r2SCAN run on tetragonal Ca2PtPd [P4/mmm], substitutional Ag impurity at the Pd site, 1/8 substitution finished: unit-cell parameter a = 4.930 angstrom, cell length c = 3.514 angstrom, average bond length at the dopant site (8 nearest neighbors) = 3.080 angstrom, volumetric strain based on volume per atom = 0.862 %
r2SCAN run on orthorhombic NiCoRuSi2 [Pmma] finished: average distance between Ru and its 10 nearest neighbours = 2.482 angstrom
PBEsol run on D022 TiAl3 finished: DOS near EF (about ±0.4 eV) = 0.450 states/eV per atom
PBEsol run on rhombohedral ordered Cd0.8Hg0.2S0.8Se0.2 (11-20) [R3m], film 8.3 angstroms in thickness finished: surface energy σ = 0.36 J/m²